DFT results

crystal, space group, system, theory, electron work function [eV]
tetragonal ordered Ta0.2Nb0.8Mn, P4/mmm, "(101)-oriented surface, 11.9 Å film", vdW-DF3-opt1, 4.06